Relaxed structures from a DFT study of one impact of a neutral 25 eV Ar atom on amorphous SiO2 with 1.4 free OH per nm²; incident along the normal, aimed at a point 0.1 Å from the highest Si atom, on a line that passes 1.28 Å from O at the top and 1.96 Å from H 0.1 Å above the top

They can include metastable forms, forms that only their symmetry keeps from distorting, and reference structures, such as a clean host or a free molecule. Many lattices were held, and may come from another functional. Learned potentials proposed many of the starting structures, and made any amorphous part.

A slab after an impact (16 H, 116 O and 58 Si atoms), relaxed in r2SCAN with the first 38 atoms held:
190
Lattice="11.8639 12.0409 0 -12.2324 12.0409 0 0 0 24" pbc="T T F"
H -5.553 8.504 2
H 6.495 8.504 2
H 1.397 2.37 2.221
H -0.609 11.547 2.235
H 1.212 14.411 2.221
H -6.341 16.294 2.189
H 5.707 16.294 2.189
H -0.793 23.588 2.235
O 0.269 11.59 2.618
O 0.085 23.631 2.618
O 0.771 2.226 2.933
O 0.587 14.267 2.933
O -4.071 15.686 3.092
O 7.977 15.686 3.092
H -1.415 4.226 3.212
H -1.599 16.267 3.212
Si -5.477 8.685 3.449
Si 6.571 8.685 3.449
Si -5.627 15.999 3.436
Si 6.421 15.999 3.436
O -4.856 10.182 3.744
O 7.192 10.182 3.744
Si -11.461 12.805 3.654
Si 0.587 12.805 3.654
H 2.94 4.14 3.884
H 2.756 16.181 3.884
Si -2.604 3.98 4.027
Si -2.789 16.021 4.027
O -4.499 7.546 4.092
O -6.972 8.57 4.086
O 5.076 8.57 4.086
O -6.291 14.709 4.147
O 5.757 14.709 4.147
O -4.683 19.587 4.092
O -9.996 12.446 4.21
O 2.052 12.446 4.21
O -5.744 17.223 4.481
O 6.304 17.223 4.481
O -3.101 12.057 4.628
O 8.952 12.05 4.644
O -0.361 0.818 4.757
O -2.335 2.606 4.841
O -2.982 5.372 4.826
O -0.541 12.869 4.769
O -2.519 14.651 4.847
O -3.169 17.41 4.828
Si -4.39 6.188 5.011
O -8.156 10.834 4.972
O 3.881 10.809 4.984
Si -4.15 10.876 5.046
Si 7.892 10.873 5.049
Si -4.575 18.23 5.018
Si -2.047 13.156 5.224
Si 10.006 13.153 5.228
Si 2.907 4.352 5.337
Si -7.818 9.299 5.288
Si 4.226 9.274 5.288
Si 2.689 16.399 5.334
Si -8.977 12.146 5.435
Si 3.065 12.128 5.436
O 2.79 5.952 5.458
O 2.653 18.004 5.45
O 2.808 8.514 5.587
Si -6.973 14.644 5.622
Si 5.064 14.621 5.621
O 2.63 20.576 5.569
O -7.865 13.301 5.699
O 4.188 13.269 5.69
O -3.293 9.763 5.896
O 8.738 9.773 5.927
O -7.902 15.921 5.947
O -5.337 11.484 6.019
O 6.682 11.481 5.986
O 4.061 15.832 5.976
O 1.759 3.576 6.21
O 1.461 15.731 6.186
Si 2.606 7.173 6.48
Si 2.432 19.232 6.456
O -4.611 6.443 6.593
O 5.153 9.156 6.625
O -4.782 18.476 6.605
O -6.928 9.233 6.662
O -5.801 14.792 6.722
O 6.25 14.792 6.706
O -9.811 11.916 6.817
O 2.219 11.909 6.813
O -1.857 13.094 6.82
O 10.252 13.116 6.817
O 1.161 6.978 7.222
O 0.975 19.045 7.165
O -2.965 3.286 7.395
O -3.171 15.311 7.417
Si -3.095 9.627 7.515
Si 8.876 9.636 7.55
O 3.773 7.191 7.626
Si -5.177 11.705 7.632
Si 6.864 11.725 7.591
O 7.841 13.008 7.648
O 3.576 19.279 7.621
Si 7.479 14.592 7.711
Si 1.057 15.453 7.745
Si -1.687 2.336 7.825
O -0.319 3.197 7.823
Si 1.298 3.38 7.768
O -4.283 13.034 7.789
Si -1.908 14.341 7.849
Si -4.602 14.621 7.756
O -0.546 15.204 7.836
O -3.22 8.098 8.017
Si -7.223 8.397 8.037
Si 4.833 8.369 8.016
O -1.686 10.244 8.007
O -3.412 20.141 8.035
Si -4.444 7.026 8.098
Si -4.629 19.063 8.115
O -2.011 22.388 8.077
O -4.334 10.438 8.174
O 7.56 10.375 8.153
Si -10.299 12.414 8.292
Si 1.731 12.448 8.275
O 1.8 14.093 8.294
O 1.978 2.016 8.382
O 1.721 4.754 8.583
O -5.844 7.732 8.566
O 6.199 7.714 8.578
O -11.821 11.937 8.605
O 0.179 12.045 8.613
O 5.662 12.166 8.609
O 1.421 16.831 8.58
Si 1.104 6.285 8.713
O -6.421 12.026 8.653
Si 0.842 18.374 8.653
O 4.177 9.445 9.03
O -7.855 9.406 9.13
O -4.041 5.916 9.211
Si -0.81 10.894 9.215
O 7.094 15.032 9.202
O -4.988 15.08 9.236
O -4.233 17.958 9.239
Si -1.022 22.929 9.247
O -2.233 13.708 9.299
O 9.833 13.745 9.266
O -0.663 18.291 9.272
O -0.353 6.105 9.417
O -9.328 11.713 9.391
O 2.698 11.733 9.377
O 1.847 7.444 9.621
O 1.605 19.484 9.6
O 0.147 9.721 9.784
O -0.17 21.668 9.789
Si -8.551 10.481 10.129
Si 3.533 10.51 10.076
O 7.647 11.897 10.246
Si 6.008 12.258 10.241
Si -6.091 12.201 10.29
Si -3.021 12.672 10.318
Si 9.088 12.731 10.318
O -1.867 11.486 10.365
O 10.268 11.586 10.427
O -4.467 11.814 10.362
Si 1.151 8.653 10.495
Si 0.893 20.662 10.501
Si -3.847 5.762 10.833
O 4.821 11.263 10.837
Si -4.798 14.772 10.816
Si 7.283 14.784 10.794
O -7.277 11.231 10.927
Si -4.032 17.786 10.853
Si -0.869 18.359 10.914
Si -0.666 6.354 11.019
O -9.707 9.612 10.977
O 2.442 9.607 10.973
O -6.088 13.703 11.004
O 5.997 13.722 11.016
O -2.284 6.153 11.188
O -2.458 18.114 11.195
O -3.502 13.894 11.344
O 7.509 16.311 11.343
O 0.08 7.785 11.428
O 8.581 13.923 11.354
O -4.563 16.298 11.392
O -0.134 19.754 11.442
O -4.833 6.755 11.649
H -0.329 16.281 11.562
O -0.005 17.19 11.644
O -4.919 18.915 11.604
H -4.594 7.69 11.705
O 0.062 5.273 11.99
H -0.399 4.435 12.14
H -5.299 18.707 12.467
